DFT results

According to DFT-LDA, ordered Cs0.25Na0.25K0.5Cl in Amm2 (remark: doubtful: it includes the strain energy of another functional's geometry) has an energy of mixing from CsKCl2 and NaKCl2 in the Cmcm structure of 40.27 meV/atom.